Calculated properties

* orthorhombic RbTiSSe (Pmm2), on the lattice of KTiSSe: r2SCAN electronic density of states near the Fermi level (within about 0.2 eV) 0.336 states/eV per atom, mean Fermi speed 1.231 10⁵ m/s, spin polarisation of the electronic states near the Fermi level 98.45 %, largest local magnetic moment (spin contribution) 0.771 Bohr magnetons
* rhombohedral ordered Cr2S1.5Se1.5 (R3): LAK net spin moment 0.00 μB/atom
* trigonal Au3AgIn (P3m1): PBE+D3 formation enthalpy -0.03 eV per atom
* orthorhombic GaAl2N2As (Imm2): LDA mean atomic volume 13.4 A^3/atom
* CuAg7O4 (R-3m), -2% biaxial strain in the (10-10) plane: CHGNet 0.3.0 (machine-learned potential) strain energy Es 0.673 meV atom⁻¹, mean in-plane stress σ∥ (positive = tensile) -0.257 GPa
* orthorhombic SnGeSi2O8 (Imm2), +1.5% uniaxial strain along [010]: PBEsol mean atomic volume 9.5 A^3/atom
* tetragonal TiFePd3Ni3 (P-4m2): PBEsol electronic density of states near the Fermi level (within about 0.2 eV) 0.505 states/eV per atom, spin polarisation of the electronic states near the Fermi level -50.25 %, largest local magnetic moment (spin contribution) 3.138 Bohr magnetons
* hexagonal Be3InPBi2 (P-6m2): PBE a-axis length 3.673 angstrom, c 13.31 angstrom, D_calc 6.310 g/cm^3, mean nearest-neighbor separation 2.468 angstrom
* GaAlAs2 (Pmn21): r2SCAN mean atomic volume 22.8 A^3/atom
* orthorhombic KBiHf2O6 (Pmm2), +1.5% uniaxial strain along [010]: r2SCAN (remark: doubtful) orientationally averaged effective hole mass (harmonic average) 1.734 m₀
* orthorhombic TiPdSi2 (Pmn2_1), -1.5% biaxial strain in the (001) plane: PET-OMat-S (machine-learned potential) mean atomic volume 14.3 A^3/atom
* OsGe (P213): PBEsol (remark: without LO-TO splitting) highest phonon wavenumber at q = 0 (without LO–TO splitting) 312 1/cm